Simulation summary

Formula & Space group & Method & Result \\
\hline
MnMoF₆ & R-3, rhombohedral & r²SCAN+U & mean atomic volume 14.1 Å³/atom \\
Ca₂Rh₅GaB₂ & P4/mbm, tetragonal & DFT (r2SCAN) & Drude plasma frequency 3.65 eV; rms Fermi velocity ⟨v_F²⟩^(1/2) 4.97 ×10⁵ m/s; figure of merit ρ_0λ 19.6 ×10⁻¹⁶ Ω m²; plasma frequency along the direction where it is lowest 3.35 eV; largest principal value of ω_p 4.18 eV; ρλ along the most favorable axis 14.8 ×10⁻¹⁶ Ω m² \\
VMn₂Pd₉ & P4/mmm, tetragonal & DFT (r2SCAN) & occupation n_3d per V atom 3.6; mean energy of the filled vanadium 3d states measured from the Fermi level -2.01 eV; occupation n_3d per Mn atom 5.4; mean energy of the filled manganese 3d states measured from the Fermi level -2.96 eV; occupation n_4d per Pd atom 9.3; mean energy of the filled palladium 4d states measured from the Fermi level -2.85 eV \\
W₃Ni₃C & Fd-3m, cubic & DFT (r2SCAN) & reflectance (λ = 450 nm) 55 %; reflectance (λ = 550 nm) 60 %; reflectance (λ = 633 nm) 65 %; reflectance (λ = 650 nm) 66 % \\